Computed values

With PBE0-D3(BJ) on r2SCAN+rVV10 geometries, we obtain for the reaction Al-N + HCl → Al-Cl + H-N of one molecule with one Al-N bond in Al3O3N in the amorphous state (at one 1.97 Å bond picked for a low transition state and for a low product, with the attacked Al bonded to 2 O and 2 N, and the leaving N to 4 Al at angles of 106°, 113° and 117° to the bond) (remark: a learned potential made the glass) a calculated gap of the cell at Γ (before the molecule comes) of 5.47 eV.